Simulation summary

compound & space group & theory & atomic volume [Å^3/atom] \\
\hline
GaIn2AlN4 & Cmmm & DFT-r2SCAN & 11 \\